{"compound": "Ru2Ni2GeSi3", "space_group": "Pm, no. 6", "method": "MACE-MPA-0 (machine-learned potential)", "shear modulus (Hill average) [GPa]": 87.08, "Young's modulus (Hill average) [GPa]": 221.3, "highest zone-centre vibration of the computed cell [cm⁻¹]": 352.6, "Poisson's ratio (Hill average)": 0.271, "longitudinal speed of sound in a polycrystal [km/s]": 6.118, "transverse speed of sound in a polycrystal [km/s]": 3.429}
{"compound": "Y2TaNbO8", "space_group": "P-4m2, no. 115", "system": "periodic 2/2 multilayer", "method": "HSE06@PBE", "calculated band gap [eV]": 3.90}
{"compound": "WSeTe", "system": "ultrathin sheet, bilayer, 180° twist, Se above a hollow site", "method": "rev-vdW-DF2", "lattice constant a [Å]": 3.420, "mean distance to the nearest neighbour [Å]": 2.616, "height between the outermost atoms [Å]": 10.45, "spacing of the two layers' centres [Å]": 6.940}
{"compound": "Ba2TaSnO6", "space_group": "P4/mmm", "system": "1 + 1 superlattice", "method": "PBEsol", "density [g/cm³]": 7.740, "mean distance to the nearest neighbour [Å]": 2.203, "lattice constant a [Å]": 4.138, "lattice constant c [Å]": 8.399, "mean distance from Sn to its 6 nearest neighbours [Å]": 2.129, "mean distance from Ta to its 6 nearest neighbours [Å]": 2.029}
{"compound": "WCrN2", "space_group": "Pmma, no. 51", "method": "PET-OMat-S (machine-learned potential)", "volume [Å³ per atom]": 9.3}
{"compound": "c-Si", "method": "GW (G0W0@PBE)", "calculated band gap [eV]": 1.09, "observed": "band gap 1.11 eV (cubic)"}
{"compound": "ordered ZnSe0.5S0.5", "space_group": "Pmn2_1, no. 31", "method": "PBEsol", "mean electron effective mass [electron masses]": 0.13}
{"compound": "Cr2S2Se", "system": "ultrathin sheet, two monolayers stacked with a 180° twist, sulfur above chromium", "method": "PBE+D3(BJ)", "remark": "doubtful: the reference from which the result counts may be unsound", "binding energy of the two layers [J/m²]": 0.627}